Relaxed structures from a DFT study of the reaction O-In(acac)2* + H2O → O-In(OH)(acac)* + Hacac (co-reactant's ligand exchange; following O-H* + In(acac)3 → O-In(acac)2* + Hacac; the grafted In is bonded to one O and one OH of the surface) on hydroxylated wurtzite ZnO(0001), with 5.6 bridging OH per nm²

They can include metastable forms and reference structures, such as a clean host or a free molecule. Learned potentials proposed many of the starting structures, and made any amorphous part.

A slab (C10H27InO59Zn48), relaxed in r2SCAN+rVV10 with the first 54 atoms held:
145
Lattice="11.174 0 0 -5.587 9.677 0 0 0 30" pbc="T T F"
H 0.863 1.576 6
H 6.45 1.576 6
H 0.863 4.802 6
H 6.45 4.801 6
H 0.863 8.027 6
H 6.45 8.027 6
O 0.86 1.577 6.964
O 6.447 1.577 6.964
O 3.672 3.197 6.997
O 9.259 3.197 6.997
O 0.86 4.803 6.964
O 6.447 4.803 6.964
O -1.915 6.423 6.997
O 3.672 6.423 6.997
O 0.86 8.028 6.964
O 6.447 8.029 6.964
O -1.915 9.648 6.997
O 3.672 9.649 6.997
Zn 4.475 1.585 7.592
Zn 10.062 1.585 7.592
Zn 1.898 3.19 7.625
Zn 7.486 3.19 7.625
Zn -1.112 4.81 7.592
Zn 4.475 4.81 7.592
Zn -3.689 6.416 7.625
Zn 1.899 6.416 7.625
Zn -1.112 8.036 7.592
Zn 4.475 8.036 7.592
Zn -3.689 9.642 7.625
Zn 1.898 9.642 7.625
O 4.606 1.587 9.586
O 10.193 1.587 9.586
O 1.751 3.179 9.559
O 7.339 3.179 9.559
O -0.981 4.812 9.586
O 4.606 4.812 9.586
O 1.752 6.405 9.559
O 7.339 6.405 9.559
O -0.981 8.038 9.586
O 4.606 8.038 9.586
O -3.836 9.63 9.559
O 1.751 9.63 9.559
Zn 3.638 3.2 10.166
Zn 9.225 3.2 10.166
Zn -1.949 6.425 10.166
Zn 3.638 6.425 10.166
Zn -1.949 9.651 10.166
Zn 3.638 9.651 10.166
Zn 0.864 1.565 10.272
Zn 6.451 1.565 10.272
Zn 0.864 4.791 10.272
Zn 6.451 4.79 10.272
Zn 0.864 8.016 10.272
Zn 6.451 8.016 10.272
O 3.571 3.171 12.112
O 9.155 3.225 12.138
O -2.006 6.424 12.102
O -1.972 9.622 12.112
O 3.636 9.643 12.142
O 0.88 1.572 12.224
O 6.491 1.584 12.217
O 6.442 4.755 12.219
O 3.582 6.442 12.161
O 0.917 8.034 12.233
O 6.439 8.029 12.241
O 0.879 4.804 12.255
Zn 4.575 1.572 12.666
Zn 10.134 1.617 12.689
Zn -1.048 4.831 12.713
Zn 4.527 4.792 12.67
Zn -1.007 8.01 12.684
Zn 4.543 8.034 12.808
Zn 1.786 3.173 12.934
Zn 7.356 6.379 12.852
Zn -3.772 9.641 12.884
Zn 1.819 9.668 12.928
Zn 7.362 3.174 13.008
Zn 1.774 6.419 12.987
O 4.535 1.534 14.568
O 10.14 1.733 14.611
O 4.434 4.731 14.583
O -1.095 4.939 14.644
O -0.986 7.932 14.592
O 7.291 6.333 14.817
O 4.559 8.037 14.798
O 7.501 0.05 14.9
O -3.722 9.64 14.887
O 1.765 3.128 14.961
O 7.344 3.194 15.032
O 1.74 6.406 15.05
Zn 6.462 8.011 15.337
Zn -1.782 9.573 15.331
Zn 9.373 0.087 15.393
Zn 3.69 3.093 15.354
Zn -1.898 3.306 15.398
Zn 0.679 4.724 15.441
Zn 3.703 6.356 15.404
Zn -1.997 6.481 15.402
Zn 0.73 1.505 15.466
Zn 6.211 4.78 15.469
Zn 0.795 8.168 15.462
Zn 6.212 1.529 15.666
O -0.203 9.526 16.614
O 5.068 2.987 16.816
O -0.434 3.602 16.835
O 10.741 0.503 16.889
O 5.056 5.874 16.887
O -2.065 7.109 17.262
H 10.453 1.24 17.442
H 4.803 5.088 17.389
H 5.781 7.15 17.445
O 6.407 7.936 17.38
H 2.118 4.836 17.509
H -2.987 7.302 17.503
H 5.918 8.786 17.526
H -0.687 4.102 17.621
H 4.818 2.618 17.673
O 0.852 7.206 18.145
In -0.851 8.559 18.313
H 1.311 2.347 18.399
H 3.086 6.043 18.352
C 2.253 5.349 18.471
O 2.995 0.149 18.594
C 1.017 6.131 18.812
H 2.495 4.594 19.215
C 2.934 1.233 19.253
C 1.566 1.851 19.342
H 0.832 1.059 19.495
O 5.781 0.318 19.573
C 0.173 5.641 19.815
C 4.011 1.891 19.87
H 7.075 2.637 19.91
C 5.336 1.427 19.988
H 1.497 2.583 20.146
O -1.348 7.454 20.101
H 0.445 4.687 20.245
H 3.786 2.828 20.362
C -0.927 6.298 20.397
C 6.348 2.316 20.661
H 5.902 3.196 21.119
H -2.722 5.496 21.194
H 6.894 1.74 21.41
C -1.679 5.605 21.5
H -1.268 4.628 21.745
H -1.674 6.239 22.388

A slab (C10H27InO59Zn48), relaxed in r2SCAN+rVV10 with the first 54 atoms held:
145
Lattice="11.174 0 0 -5.587 9.677 0 0 0 30" pbc="T T F"
H 0.863 1.576 6
H 6.45 1.576 6
H 0.863 4.802 6
H 6.45 4.801 6
H 0.863 8.027 6
H 6.45 8.027 6
O 0.86 1.577 6.964
O 6.447 1.577 6.964
O 3.672 3.197 6.997
O 9.259 3.197 6.997
O 0.86 4.803 6.964
O 6.447 4.803 6.964
O -1.915 6.423 6.997
O 3.672 6.423 6.997
O 0.86 8.028 6.964
O 6.447 8.029 6.964
O -1.915 9.648 6.997
O 3.672 9.649 6.997
Zn 4.475 1.585 7.592
Zn 10.062 1.585 7.592
Zn 1.898 3.19 7.625
Zn 7.486 3.19 7.625
Zn -1.112 4.81 7.592
Zn 4.475 4.81 7.592
Zn -3.689 6.416 7.625
Zn 1.899 6.416 7.625
Zn -1.112 8.036 7.592
Zn 4.475 8.036 7.592
Zn -3.689 9.642 7.625
Zn 1.898 9.642 7.625
O 4.606 1.587 9.586
O 10.193 1.587 9.586
O 1.751 3.179 9.559
O 7.339 3.179 9.559
O -0.981 4.812 9.586
O 4.606 4.812 9.586
O 1.752 6.405 9.559
O 7.339 6.405 9.559
O -0.981 8.038 9.586
O 4.606 8.038 9.586
O -3.836 9.63 9.559
O 1.751 9.63 9.559
Zn 3.638 3.2 10.166
Zn 9.225 3.2 10.166
Zn -1.949 6.425 10.166
Zn 3.638 6.425 10.166
Zn -1.949 9.651 10.166
Zn 3.638 9.651 10.166
Zn 0.864 1.565 10.272
Zn 6.451 1.565 10.272
Zn 0.864 4.791 10.272
Zn 6.451 4.79 10.272
Zn 0.864 8.016 10.272
Zn 6.451 8.016 10.272
O 3.584 3.178 12.12
O 9.151 3.228 12.127
O -2.026 6.42 12.108
O -1.976 9.626 12.116
O 3.634 9.641 12.139
O 0.891 1.563 12.227
O 6.484 1.592 12.217
O 0.888 4.804 12.25
O 6.437 4.759 12.216
O 3.59 6.454 12.161
O 0.907 8.029 12.236
O 6.444 8.02 12.244
Zn 4.573 1.572 12.676
Zn 10.135 1.621 12.654
Zn -1.043 4.829 12.686
Zn 4.534 4.807 12.697
Zn -1.02 8.005 12.672
Zn 4.554 8.04 12.819
Zn 1.794 3.174 12.921
Zn 7.337 6.368 12.893
Zn -3.774 9.621 12.901
Zn 1.812 9.671 12.9
Zn 7.359 3.189 13.011
Zn 1.789 6.417 12.982
O 4.537 1.521 14.588
O 10.146 1.749 14.571
O 4.413 4.77 14.605
O -1.058 4.927 14.613
O -1.015 7.924 14.585
O 4.573 8.094 14.806
O 7.476 0.052 14.88
O 7.268 6.301 14.867
O -3.73 9.613 14.912
O 1.778 3.124 14.956
O 7.368 3.199 15.009
O 1.748 6.416 15.044
Zn 3.709 3.112 15.323
Zn -2.012 6.446 15.339
Zn -1.784 9.563 15.339
Zn 9.349 0.125 15.351
Zn 0.73 1.499 15.397
Zn -1.893 3.318 15.37
Zn 0.7 4.724 15.428
Zn 3.716 6.406 15.447
Zn 6.445 7.959 15.427
Zn 0.788 8.147 15.414
Zn 6.244 1.509 15.645
Zn 6.146 4.724 15.629
O -0.198 9.447 16.627
O 5.218 3.004 16.702
O -0.445 3.602 16.83
O 10.654 0.617 16.878
O 5.033 5.936 16.876
O -1.915 6.939 17.253
H -0.772 1.41 17.369
H 5.432 6.644 17.396
H 5.834 9.125 17.441
O -4.732 8.306 17.478
H 5.044 3.047 17.647
H -0.696 4.139 17.592
H 2.003 4.468 17.596
H -2.616 6.579 17.804
H -3.893 8.655 17.846
H 3.143 5.717 18.109
O 1.007 7.083 18.213
In -0.716 8.412 18.315
H 1.327 2.094 18.358
C 2.293 5.116 18.434
O -2.546 9.578 18.641
C 1.121 5.971 18.821
H 2.597 4.455 19.244
C 2.944 1.015 19.26
C 1.568 1.613 19.314
H 0.831 0.824 19.471
O 5.825 0.195 19.606
C 0.246 5.475 19.802
C 3.999 1.712 19.857
H 7.073 2.518 19.885
C 5.341 1.299 19.983
H 1.481 2.361 20.099
O -1.279 7.288 20.074
H 0.486 4.5 20.204
H 3.747 2.659 20.315
C -0.853 6.131 20.376
C 6.321 2.243 20.629
H 5.852 3.146 21.015
H -2.673 5.402 21.204
H 6.844 1.723 21.433
C -1.615 5.439 21.474
H -1.252 4.433 21.673
H -1.543 6.037 22.385

A slab (C5H19InO57Zn48), relaxed in r2SCAN+rVV10 with the first 54 atoms held:
130
Lattice="11.174 0 0 -5.587 9.677 0 0 0 30" pbc="T T F"
H 0.863 1.576 6
H 6.45 1.576 6
H 0.863 4.802 6
H 6.45 4.801 6
H 0.863 8.027 6
H 6.45 8.027 6
O 0.86 1.577 6.964
O 6.447 1.577 6.964
O 3.672 3.197 6.997
O 9.259 3.197 6.997
O 0.86 4.803 6.964
O 6.447 4.803 6.964
O -1.915 6.423 6.997
O 3.672 6.423 6.997
O 0.86 8.028 6.964
O 6.447 8.029 6.964
O -1.915 9.648 6.997
O 3.672 9.649 6.997
Zn 4.475 1.585 7.592
Zn 10.062 1.585 7.592
Zn 1.898 3.19 7.625
Zn 7.486 3.19 7.625
Zn -1.112 4.81 7.592
Zn 4.475 4.81 7.592
Zn -3.689 6.416 7.625
Zn 1.899 6.416 7.625
Zn -1.112 8.036 7.592
Zn 4.475 8.036 7.592
Zn -3.689 9.642 7.625
Zn 1.898 9.642 7.625
O 4.606 1.587 9.586
O 10.193 1.587 9.586
O 1.751 3.179 9.559
O 7.339 3.179 9.559
O -0.981 4.812 9.586
O 4.606 4.812 9.586
O 1.752 6.405 9.559
O 7.339 6.405 9.559
O -0.981 8.038 9.586
O 4.606 8.038 9.586
O -3.836 9.63 9.559
O 1.751 9.63 9.559
Zn 3.638 3.2 10.166
Zn 9.225 3.2 10.166
Zn -1.949 6.425 10.166
Zn 3.638 6.425 10.166
Zn -1.949 9.651 10.166
Zn 3.638 9.651 10.166
Zn 0.864 1.565 10.272
Zn 6.451 1.565 10.272
Zn 0.864 4.791 10.272
Zn 6.451 4.79 10.272
Zn 0.864 8.016 10.272
Zn 6.451 8.016 10.272
O 3.589 3.199 12.109
O 9.173 3.221 12.141
O 3.585 6.422 12.127
O -2 6.46 12.139
O -1.974 9.613 12.13
O 3.585 9.67 12.134
O 0.878 1.54 12.223
O 6.494 1.592 12.215
O 0.866 4.771 12.241
O 6.473 4.78 12.221
O 6.442 8.021 12.217
O 0.895 8.025 12.255
Zn 4.573 1.577 12.633
Zn 10.138 1.607 12.698
Zn -1.058 4.841 12.709
Zn 4.565 4.807 12.678
Zn 4.537 8.048 12.695
Zn -1.011 8.032 12.796
Zn 1.796 3.141 12.898
Zn 1.784 6.385 12.921
Zn 7.346 6.408 12.919
Zn -3.784 9.605 12.922
Zn 7.37 3.186 13.003
Zn 1.781 9.67 12.953
O 4.547 1.612 14.528
O 10.139 1.673 14.634
O 4.514 4.818 14.598
O 4.457 8.077 14.623
O -1.068 4.941 14.653
O -0.949 8.03 14.757
O 1.816 3.069 14.908
O 7.288 6.42 14.891
O -3.757 9.568 14.903
O 7.384 0.043 14.97
O 7.399 3.207 15.002
O 1.786 6.287 14.951
Zn 9.298 0.054 15.33
Zn 3.732 3.183 15.297
Zn 3.721 6.423 15.325
Zn 3.725 0.043 15.359
Zn -1.866 3.284 15.368
Zn 0.729 4.65 15.371
Zn -2 6.497 15.359
Zn 0.731 1.483 15.493
Zn 0.897 8.035 15.453
Zn 6.249 4.808 15.571
Zn 6.232 8.031 15.554
Zn 6.176 1.586 15.665
O 10.911 0.036 16.654
O 5.244 3.273 16.685
O -0.285 3.424 16.724
O 5.277 6.466 16.703
O 4.935 0.393 16.875
O -1.89 6.732 17.369
O 0.986 7.654 17.428
H 10.864 0.064 17.613
H 5.096 3.036 17.604
H -0.483 3.742 17.61
H 5.111 6.482 17.649
H 1.105 6.712 17.589
H -2.781 6.734 17.736
In -0.869 8.466 18.053
H 1.15 1.497 18.779
O -2.875 9.054 18.794
C 2.572 0.226 19.724
C 1.271 0.982 19.736
H 0.448 0.268 19.829
O -0.354 8.62 20.116
H 1.208 1.704 20.547
C 3.516 0.482 20.736
C -0.854 9.491 20.906
H 3.252 1.218 21.482
H 6.54 0.481 21.803
C 5.565 0.106 22.122
H 0.159 8.849 22.659
H 5.098 0.825 22.79

A slab (C5H19InO57Zn48), relaxed in r2SCAN+rVV10 with the first 54 atoms held:
130
Lattice="11.174 0 0 -5.587 9.677 0 0 0 30" pbc="T T F"
H 0.863 1.576 6
H 6.45 1.576 6
H 0.863 4.802 6
H 6.45 4.801 6
H 0.863 8.027 6
H 6.45 8.027 6
O 0.86 1.577 6.964
O 6.447 1.577 6.964
O 3.672 3.197 6.997
O 9.259 3.197 6.997
O 0.86 4.803 6.964
O 6.447 4.803 6.964
O -1.915 6.423 6.997
O 3.672 6.423 6.997
O 0.86 8.028 6.964
O 6.447 8.029 6.964
O -1.915 9.648 6.997
O 3.672 9.649 6.997
Zn 4.475 1.585 7.592
Zn 10.062 1.585 7.592
Zn 1.898 3.19 7.625
Zn 7.486 3.19 7.625
Zn -1.112 4.81 7.592
Zn 4.475 4.81 7.592
Zn -3.689 6.416 7.625
Zn 1.899 6.416 7.625
Zn -1.112 8.036 7.592
Zn 4.475 8.036 7.592
Zn -3.689 9.642 7.625
Zn 1.898 9.642 7.625
O 4.606 1.587 9.586
O 10.193 1.587 9.586
O 1.751 3.179 9.559
O 7.339 3.179 9.559
O -0.981 4.812 9.586
O 4.606 4.812 9.586
O 1.752 6.405 9.559
O 7.339 6.405 9.559
O -0.981 8.038 9.586
O 4.606 8.038 9.586
O -3.836 9.63 9.559
O 1.751 9.63 9.559
Zn 3.638 3.2 10.166
Zn 9.225 3.2 10.166
Zn -1.949 6.425 10.166
Zn 3.638 6.425 10.166
Zn -1.949 9.651 10.166
Zn 3.638 9.651 10.166
Zn 0.864 1.565 10.272
Zn 6.451 1.565 10.272
Zn 0.864 4.791 10.272
Zn 6.451 4.79 10.272
Zn 0.864 8.016 10.272
Zn 6.451 8.016 10.272
O 3.579 3.199 12.111
O 9.173 3.223 12.14
O 3.591 6.422 12.125
O -2.002 6.461 12.137
O -1.966 9.612 12.128
O 3.585 9.676 12.14
O 0.878 1.545 12.228
O 6.497 1.588 12.219
O 0.865 4.769 12.235
O 6.472 4.772 12.22
O 6.438 8.019 12.214
O 0.897 8.027 12.254
Zn 4.574 1.583 12.63
Zn 10.138 1.615 12.705
Zn -1.054 4.842 12.711
Zn 4.563 4.802 12.677
Zn 4.535 8.049 12.696
Zn -1.007 8.027 12.796
Zn 1.79 3.151 12.917
Zn 1.785 6.38 12.91
Zn 7.342 6.403 12.908
Zn -3.78 9.601 12.901
Zn 7.375 3.184 13.008
Zn 1.78 9.666 12.962
O 4.546 1.62 14.525
O 10.144 1.693 14.648
O 4.514 4.81 14.596
O -1.064 4.956 14.645
O 4.457 8.083 14.629
O -0.945 8.023 14.76
O 1.799 3.081 14.935
O 1.798 6.287 14.92
O 7.272 6.415 14.877
O -3.746 9.553 14.883
O 7.385 0.026 14.991
O 7.405 3.2 15.007
Zn 3.734 0.041 15.344
Zn 9.307 0.069 15.319
Zn 3.721 3.183 15.307
Zn 3.721 6.416 15.315
Zn -2.015 6.493 15.345
Zn -1.858 3.308 15.395
Zn 0.723 4.687 15.439
Zn 0.755 1.462 15.451
Zn 0.899 8.004 15.453
Zn 6.233 8.025 15.543
Zn 6.248 4.798 15.566
Zn 6.171 1.584 15.668
O 10.939 0.044 16.649
O 5.241 3.27 16.687
O 5.274 6.463 16.702
O -0.339 3.529 16.779
O 4.922 0.391 16.872
O -2.012 6.776 17.35
O 0.847 7.438 17.403
H 10.932 0.108 17.607
H 5.09 3.034 17.607
H -0.575 3.992 17.59
H 5.119 6.445 17.65
H -2.921 6.843 17.664
H 1.613 7.726 17.908
In -0.913 8.446 18.03
H 1.277 1.626 18.742
O -2.839 9.081 18.896
C 2.706 0.378 19.709
C 1.424 1.164 19.724
H 0.589 0.48 19.89
O -0.196 8.792 20.018
H 1.411 1.941 20.486
C 3.744 0.749 20.582
C 4.974 0.097 20.722
H 3.557 1.585 21.241
H 6.847 0.897 21.325
C 5.924 0.549 21.794
H 5.513 1.342 22.414
H 0.601 9.371 22.419

A slab (C5H19InO57Zn48), relaxed in r2SCAN+rVV10 with the first 54 atoms held:
130
Lattice="11.174 0 0 -5.587 9.677 0 0 0 30" pbc="T T F"
H 0.863 1.576 6
H 6.45 1.576 6
H 0.863 4.802 6
H 6.45 4.802 6
H 0.863 8.027 6
H 6.45 8.027 6
O 0.86 1.577 6.964
O 6.447 1.577 6.964
O 3.672 3.197 6.997
O 9.259 3.197 6.997
O 0.86 4.803 6.964
O 6.447 4.803 6.964
O -1.915 6.423 6.997
O 3.672 6.423 6.997
O 0.86 8.028 6.964
O 6.447 8.029 6.964
O -1.915 9.648 6.997
O 3.672 9.648 6.997
Zn 4.475 1.585 7.592
Zn 10.062 1.585 7.592
Zn 1.898 3.19 7.626
Zn 7.486 3.19 7.626
Zn -1.112 4.81 7.592
Zn 4.475 4.81 7.592
Zn -3.688 6.416 7.626
Zn 1.898 6.416 7.626
Zn -1.112 8.036 7.592
Zn 4.475 8.036 7.592
Zn -3.688 9.642 7.626
Zn 1.898 9.642 7.626
O 4.606 1.587 9.586
O 10.193 1.587 9.586
O 1.752 3.179 9.559
O 7.339 3.179 9.559
O -0.981 4.812 9.586
O 4.606 4.812 9.586
O 1.752 6.405 9.559
O 7.339 6.405 9.559
O -0.981 8.038 9.586
O 4.606 8.038 9.586
O -3.836 9.63 9.559
O 1.752 9.63 9.559
Zn 3.638 3.2 10.166
Zn 9.225 3.2 10.166
Zn -1.949 6.425 10.166
Zn 3.638 6.425 10.166
Zn -1.949 9.651 10.166
Zn 3.638 9.651 10.166
Zn 0.864 1.565 10.272
Zn 6.451 1.565 10.272
Zn 0.864 4.791 10.272
Zn 6.451 4.79 10.272
Zn 0.864 8.016 10.272
Zn 6.451 8.016 10.272
O 9.176 -0.001 12.136
O 3.583 3.2 12.112
O 9.171 3.22 12.137
O 3.585 6.423 12.127
O -2.004 6.465 12.135
O -1.965 9.615 12.127
O 0.879 1.539 12.228
O 6.493 1.592 12.216
O 0.869 4.769 12.238
O 6.471 4.776 12.222
O 6.439 8.014 12.215
O 0.899 8.025 12.254
Zn 4.574 1.582 12.637
Zn 10.138 1.614 12.706
Zn -1.058 4.842 12.693
Zn 4.563 4.807 12.68
Zn 4.535 8.049 12.696
Zn -1.006 8.03 12.794
Zn 1.793 3.145 12.909
Zn 1.784 6.382 12.924
Zn 7.345 6.403 12.919
Zn -3.777 9.595 12.903
Zn 7.373 3.185 13.006
Zn 1.783 9.67 12.952
O 4.542 1.622 14.532
O 10.147 1.697 14.648
O 4.508 4.822 14.601
O -1.073 4.953 14.624
O 4.456 8.087 14.625
O -0.941 8.029 14.754
O 1.797 3.069 14.933
O 7.286 6.411 14.892
O -3.74 9.541 14.884
O 7.39 0.047 14.968
O 7.403 3.204 15.002
O 1.785 6.285 14.951
Zn 9.304 0.07 15.33
Zn 3.723 3.19 15.305
Zn 3.717 6.43 15.327
Zn 3.737 0.04 15.357
Zn 0.758 1.444 15.44
Zn -1.862 3.309 15.388
Zn 0.708 4.66 15.393
Zn -1.998 6.498 15.351
Zn 0.905 8.038 15.454
Zn 6.247 4.801 15.57
Zn 6.231 8.019 15.554
Zn 6.179 1.589 15.666
O 10.934 0.049 16.641
O 5.248 3.279 16.684
O 5.271 6.475 16.704
O -0.358 3.572 16.79
O 4.95 0.383 16.868
O -1.871 6.714 17.366
O 1.001 7.652 17.429
H 10.899 0.113 17.598
H 5.108 3.072 17.612
H -0.65 4.076 17.558
H 5.104 6.516 17.649
H 1.122 6.711 17.587
H -2.761 6.716 17.736
In -0.859 8.457 18.05
H 1.167 1.513 18.742
O -2.869 9.049 18.767
C 2.572 0.223 19.695
C 1.275 0.984 19.694
H 0.448 0.273 19.769
O -0.359 8.613 20.115
H 1.202 1.699 20.511
C 3.505 0.474 20.717
C -0.867 9.485 20.9
H 3.234 1.209 21.462
H 6.486 0.561 21.808
C 5.543 0.106 22.121
H 0.206 8.846 22.619
H 5.037 0.771 22.817

A slab (C10H27InO59Zn48), relaxed in r2SCAN+rVV10 with the first 54 atoms held:
145
Lattice="11.174 0 0 -5.587 9.677 0 0 0 30" pbc="T T F"
H 0.863 1.576 6
H 6.45 1.576 6
H 0.863 4.802 6
H 6.45 4.801 6
H 0.863 8.027 6
H 6.45 8.027 6
O 0.86 1.577 6.964
O 6.447 1.577 6.964
O 3.672 3.197 6.997
O 9.259 3.197 6.997
O 0.86 4.803 6.964
O 6.447 4.803 6.964
O -1.915 6.423 6.997
O 3.672 6.423 6.997
O 0.86 8.028 6.964
O 6.447 8.029 6.964
O -1.915 9.648 6.997
O 3.672 9.649 6.997
Zn 4.475 1.585 7.592
Zn 10.062 1.585 7.592
Zn 1.898 3.19 7.625
Zn 7.486 3.19 7.625
Zn -1.112 4.81 7.592
Zn 4.475 4.81 7.592
Zn -3.689 6.416 7.625
Zn 1.899 6.416 7.625
Zn -1.112 8.036 7.592
Zn 4.475 8.036 7.592
Zn -3.689 9.642 7.625
Zn 1.898 9.642 7.625
O 4.606 1.587 9.586
O 10.193 1.587 9.586
O 1.751 3.179 9.559
O 7.339 3.179 9.559
O -0.981 4.812 9.586
O 4.606 4.812 9.586
O 1.752 6.405 9.559
O 7.339 6.405 9.559
O -0.981 8.038 9.586
O 4.606 8.038 9.586
O -3.836 9.63 9.559
O 1.751 9.63 9.559
Zn 3.638 3.2 10.166
Zn 9.225 3.2 10.166
Zn -1.949 6.425 10.166
Zn 3.638 6.425 10.166
Zn -1.949 9.651 10.166
Zn 3.638 9.651 10.166
Zn 0.864 1.565 10.272
Zn 6.451 1.565 10.272
Zn 0.864 4.791 10.272
Zn 6.451 4.79 10.272
Zn 0.864 8.016 10.272
Zn 6.451 8.016 10.272
O 3.571 3.172 12.112
O 9.155 3.226 12.138
O -2.007 6.425 12.102
O -1.972 9.622 12.112
O 3.637 9.644 12.142
O 0.88 1.572 12.224
O 6.491 1.585 12.217
O 6.442 4.754 12.219
O 3.582 6.443 12.161
O 0.917 8.034 12.233
O 6.44 8.029 12.241
O 0.878 4.804 12.255
Zn 4.576 1.573 12.666
Zn 10.134 1.618 12.689
Zn -1.049 4.832 12.714
Zn 4.528 4.793 12.671
Zn -1.007 8.01 12.684
Zn 4.544 8.034 12.807
Zn 1.787 3.174 12.933
Zn 7.355 6.378 12.853
Zn -3.772 9.641 12.884
Zn 1.819 9.668 12.926
Zn 7.362 3.175 13.008
Zn 1.775 6.419 12.987
O 4.536 1.536 14.568
O 10.141 1.734 14.611
O 4.435 4.733 14.584
O -1.094 4.94 14.644
O -0.986 7.932 14.592
O 7.29 6.331 14.819
O 4.561 8.039 14.797
O 7.502 0.049 14.899
O -3.722 9.641 14.887
O 1.766 3.129 14.96
O 7.345 3.194 15.032
O 1.74 6.407 15.05
Zn 6.463 8.011 15.336
Zn -1.781 9.574 15.33
Zn 9.374 0.088 15.391
Zn 3.691 3.095 15.352
Zn -1.897 3.308 15.397
Zn 0.68 4.725 15.443
Zn 3.704 6.36 15.404
Zn -1.998 6.482 15.401
Zn 0.731 1.507 15.466
Zn 6.208 4.777 15.476
Zn 0.795 8.169 15.462
Zn 6.215 1.529 15.663
O -0.201 9.528 16.613
O 5.074 2.992 16.812
O -0.429 3.604 16.834
O 10.742 0.505 16.889
O 5.054 5.881 16.888
O -2.067 7.113 17.261
H 10.454 1.241 17.443
H 4.795 5.101 17.396
H 5.779 7.159 17.445
O 6.408 7.943 17.379
H 2.189 4.936 17.473
H -2.99 7.308 17.501
H 5.919 8.795 17.521
H -0.678 4.102 17.623
H 4.829 2.634 17.675
O 0.854 7.21 18.141
In -0.851 8.56 18.31
H 1.331 2.369 18.394
H 3.111 6.067 18.448
C 2.272 5.37 18.477
O 2.998 0.152 18.596
C 1.026 6.138 18.809
H 2.477 4.564 19.177
C 2.94 1.237 19.252
C 1.575 1.863 19.336
H 0.835 1.074 19.475
O 5.782 0.311 19.579
C 0.183 5.642 19.811
C 4.019 1.892 19.871
H 7.073 2.641 19.926
C 5.341 1.42 19.995
H 1.504 2.588 20.145
O -1.346 7.449 20.097
H 0.459 4.69 20.241
H 3.797 2.83 20.363
C -0.922 6.295 20.391
C 6.354 2.302 20.676
H 5.907 3.171 21.154
H -2.715 5.49 21.19
H 6.908 1.715 21.409
C -1.671 5.598 21.493
H -1.26 4.62 21.735
H -1.665 6.229 22.384
